First-principles data

## HfTiN(100) surface (space group Pmn2_1, #31), 7.9 Å film
BLYP results
work function Φ: 2.38 eV

## B5N3As2 (space group R3m, #160)
LAK results
DOS within ~0.4 eV of EF: 0.061 states/eV per atom

## CsRbPdCl6 (space group F-43m), neutral Rb vacancy, 36-atom cell
r²SCAN results
average displacement of first-nearest-neighbor atoms away from the defect site: 0.069 Å
maximum host-atom displacement: 0.080 Å

## SnPtSe4 (space group P-3m1, #164), Bi_Se center (next to 3 Sn), 1 in 16
PBE+D3(BJ) results
substitution energy E_sub: 1.21 eV

## CaMoO4(001) surface (space group I4_1/a, #88), 8.3 Å film
DFT-LDA results
mean nearest-neighbour (NN) spacing: 1.858 Å
film thickness measured between the outermost atomic centers: 7.314 Å
shortest interatomic distance: 1.742 Å

## GaAl2P2As(010) surface (space group Imm2, #44), 5.9 Å film
HSE06@PBE results
electron affinity: 4.72 eV

## ZrWN2(11-20) surface (space group P-6m2, #187), 3.7 Å film
GGA-PBE results
DOS within ~0.2 eV of EF: 0.495 states/eV per atom

## 3R-MoSe2, isolated sheet, 3 layers
HSE results
remark: doubtful: the step to a band edge, which was taken from another method's bands, may not hold here
computed smallest direct gap: 1.980 eV
lab value: bulk MoSe2 (P63/mmc): smallest direct gap 1.42 eV (bulk)